With PBEsol, we obtain for the band of the rock of CH3 bonded to N (mixed with the C-C stretch of CH bonded to two C and Hf; the 2nd highest in wavenumber of 3 such; 3 modes per cell) at the reacting site after the step O-H* + HfCp(NMe2)3 → O-Hf(C5H5)(NMe2)2* + HNMe2 on α-cristobalite SiO2(101) with 4.9 single silanols per nm² (1.6 nm² cell) (remark: such values missed their lab check in r2SCAN+rVV10; the product may have lower forms) a harmonic wavenumber (intensity-weighted mean) of 1092 cm-1. Calculations on the band of the wag of NH2 bonded to Al (mixed with the rock of NH2 bonded to Al; motion of the slab's own bonds; the highest in wavenumber of 3 such; one mode per cell) on AlN(0001) with 0.75 ML NH₂ and 0.25 ML NH₃ on the top-layer Al atoms (1.0 nm² cell) with PBEsol (remark: the slab has an unscreened polarization field) yield a harmonic wavenumber of 745 cm-1. With rev-vdW-DF2, we obtain for the band of the antisymmetric deformation of CH3 bonded to N (8 modes per cell) at the reacting site after the step N-H* + HfCp(NMe2)3 → N-Hf(C5H5)(NMe2)2* + HNMe2 on β-Si₃N₄(0001) functionalized with NH₂ at 6.0/nm² and NH at 6.0/nm² (1.5 nm² cell) (remark: such values missed their lab check in r2SCAN+rVV10; the product may have lower forms) a harmonic wavenumber (intensity-weighted mean) of 1439 cm-1. With r2SCAN+rVV10, we obtain for a gain peak (mostly the symmetric B-H stretch of BH2 bonded to Si) in the infrared difference spectrum (after less before, reacting groups only, field normal to the surface, 20 cm-1 line width) of the step BH3(g) → BH2* + H* (at two bonded surface atoms (bare Si and bare Si)) on H/Si(110) (H-capped everywhere but the reacting site) (1.3 nm² cell) (remark: the product may have lower forms) a harmonic wavenumber of 2565 cm-1. Calculations on the band of the bend of OH bonded to two Hf (the lower in wavenumber of 2 such; one mode per cell) at the reacting site before the step O-H* + SiMe2(NMe2)2 → O-SiMe2(NMe2)* + HNMe2 on hydroxylated monoclinic HfO₂(1̄11) with terminal and bridging OH densities of 2.3 and 2.3 nm⁻² respectively (1.3 nm² cell) with PBEsol (remark: such values missed their lab check in r2SCAN+rVV10) yield a harmonic wavenumber of 1022 cm-1. Calculations on the H–O complex (Hᵢ–Oᵢ) in 4H-SiC (4H polytype, charge -1, Cs symmetry, local vibrational mode: the 2nd highest of 4) with RPBE at r2SCAN's lattice (remark: the structure may be metastable in r2SCAN) yield a harmonic wavenumber of 1420 cm-1. Calculations on a C-on-O substitution (CO) in alpha-Al₂O₃ (charge -1, C2 symmetry, local vibrational mode: the 2nd highest of 2) with r²SCAN (remark: its lab check passed, but had no case like this; may lie within the host's longitudinal optical band) yield a harmonic wavenumber of 888 cm-1. With r²SCAN, we obtain for an Al-on-Zn substitution (AlZn) in ZnSe (charge +1, Td symmetry, local vibrational mode: the only one, 3-fold degenerate) a harmonic wavenumber of 352 cm-1 and a harmonic wavenumber (64-site cell, one k-point) of 352 cm-1.